First-principles data

[r2SCAN+rVV10] K2PrCl5 (space group Pnma): bulk modulus = 24 GPa
[r²SCAN] HfTiCr2Ge2 (space group P-62m): bulk modulus = 127 GPa
[r2SCAN+U] Fe2MoO6 (space group C222): bulk modulus = 130 GPa
[r2SCAN+rVV10] Sc3Zr3Si2P4S24Cl (space group P1): bulk modulus = 20 GPa
[r²SCAN] Tm2FeC4 (space group Ibam): bulk modulus = 163 GPa
[r²SCAN] LaMnFeGaGe (space group Imm2): bulk modulus = 83 GPa
[r²SCAN] Tm2S3 (space group P63/mcm): bulk modulus = 30 GPa
[r²SCAN] Ba3Sr4Hf6V2As2O17 (space group I4/mmm): bulk modulus = 142 GPa
[r²SCAN] Ca3La2MgTa2O12 (space group P1): bulk modulus = 145 GPa
[r²SCAN] VCoSi (space group Pnma): bulk modulus = 194 GPa
[r2SCAN+U] LiMoO2 (space group Fd-3m): bulk modulus = 104 GPa
[r²SCAN] CoGa2Al6 (space group P-62m): bulk modulus = 87 GPa